We ran DFT-r2SCAN on neutral V_Cu in monoclinic SrMg3Cu intermetallic (P21/m, #11) (60-atom supercell) and found that its density of states within about 0.4 eV of the Fermi level is 0.518 states/eV per atom.

When rhombohedral La2Rh3Ni intermetallic (R-3m, #166) is calculated with DFT-r2SCAN, the density of states within about 0.4 eV of the Fermi level is 0.594 states/eV per atom.

We ran DFT-r2SCAN on neutral V_In in CsCl-type YIn (32-atom supercell) and found that its density of states within about 0.4 eV of the Fermi level is 0.561 states/eV per atom.

When TiW5PtAl (Pmm2) is calculated with DFT-r2SCAN, the density of states within about 0.4 eV of the Fermi level is 0.832 states/eV per atom, the shear modulus (Hill average) is 110.9 GPa, the Young's modulus (Hill average) is 291.8 GPa, the Poisson's ratio (Hill average) is 0.316, the longitudinal speed of sound in a polycrystal is 5.096 km/s and the transverse speed of sound in a polycrystal is 2.644 km/s.

We ran r2SCAN+SOC on neutral V_Sc (site 3 of 3) in orthorhombic scandium bismuth selenide (Sc5BiSe4) (Immm, #71) (30-atom supercell) and found that its density of states within about 0.4 eV of the Fermi level is 0.536 states/eV per atom.

We ran DFT-r2SCAN on neutral V_Ni (next to 4 Al, 4 Cu and 4 Ni) in orthorhombic Ni3CuAl2 intermetallic (Cmmm, #65) (36-atom supercell) and found that its density of states within about 0.4 eV of the Fermi level is 0.453 states/eV per atom.

We ran AM05 on Al_W in tetragonal W2B (tungsten hemiboride) (I4/mcm, #140) (sublattice concentration 1/16) and found that its density of states within about 0.4 eV of the Fermi level is 0.476 states/eV per atom.

We ran DFT-HSE06 on triclinic cesium gold cadmium oxide (Cs2AuCdO) (P-1, #2) and found that its density of states within about 0.4 eV of the Fermi level is 0.147 states/eV per atom.

When neutral V_Ti (site 2 of 3) in trigonal zirconium titanium carbide (ZrTi5C6) (P-3m1, #164) (48-atom supercell) is calculated with DFT-r2SCAN (remark: doubtful: the cell's symmetry or starting geometry may have kept it from a lower structure), the density of states within about 0.4 eV of the Fermi level is 0.226 states/eV per atom.

We ran rev-vdW-DF2 on a neutral W vacancy in TiNbWN3 (P-6) (36-atom cell) (remark: doubtful: the average over energy may be far from the value at the Fermi level itself, and can even change the other way) and found that its density of states within about 0.4 eV of the Fermi level is 0.206 states/eV per atom.

We ran r2SCAN+SOC on neutral V_Pt (8-fold site) in tetragonal calcium tantalum platinum germanide (Ca2TaPt3Ge4) (P-4m2, #115) (30-atom supercell) and found that its density of states within about 0.4 eV of the Fermi level is 0.407 states/eV per atom.

We ran DFT-PBEsol on neutral V_O (6-fold site) in tetragonal strontium nickel tantalum oxide (Sr2NiTaO6) (I4/m, #87) (40-atom supercell) and found that its density of states within about 0.4 eV of the Fermi level is 0.197 states/eV per atom, its spin polarisation near the Fermi level is 56.81 %, its net spin moment of the cell is 3.974 μB and its largest spin moment on one atom is 1.119 μB.

When vanadium at the Cr position in tetragonal Cr4Ga intermetallic (I4/m, #87) (12.5% V-doped) is calculated with DFT (LDA) (remark: doubtful: the average over energy may be far from the value at the Fermi level itself, and can even change the other way), the density of states within about 0.4 eV of the Fermi level is 0.733 states/eV per atom.

We ran DFT-PBEsol on hexagonal Zr3Ti2Ir3 intermetallic (P63/mcm, #193) and found that its density of states within about 0.4 eV of the Fermi level is 0.968 states/eV per atom.

When orthorhombic NbW3S2Se6 (Imm2, #44) is calculated with optB88-vdW, the density of states within about 0.4 eV of the Fermi level is 0.352 states/eV per atom.

When Ti_Sc in tetragonal strontium scandium antimonide (SrScSb) (P4/nmm, #129) (sublattice concentration 1/8) is calculated with DFT-HSE06, the density of states within about 0.4 eV of the Fermi level is 0.491 states/eV per atom, the spin polarisation near the Fermi level is 19.80 %, the net spin moment of the cell is 0.938 μB and the largest spin moment on one atom is 1.922 μB.